DFT results

Q: What does RPBE give for the silver-containing Σ = 5 (001) twist boundary in face-centred cubic Ir (solute coverage 1.35 atoms/nm²) (remark: the same calculation in r2SCAN missed its lab check)?
A: The segregation energy at the most favorable segregation site, referenced to the lowest-energy bulk Ir site (negative means segregation is favorable) is -0.85 eV.